DD-PBE0 on HSE06 geometries run on antiferrodistortive SrTiO3, Co atom occupying a Ti lattice site (Co(Ti)), charge -2, spin 3/2, about Ci symmetry, nucleus: Ti with 6 O at 1.81 to 2.05 Å, 3.86 Å from the atom with the most spin, mean of 4 alike (remark: not checked against measurements; some of the distortion may be the host's own) finished: CQ(⁴⁷Ti) = -19.1 MHz
hybrid DFT (HSE06) run on rutile TiO2, W atom occupying a Ti lattice site (W(Ti)), charge 0, spin 1, about Cs symmetry, nucleus: Ti with 6 O at 1.93 to 2.00 Å, 3.56 Å from the atom with the most spin (remark: not checked against measurements) finished: CQ(⁴⁷Ti) = -9.75 MHz, asymmetry parameter η = 0.70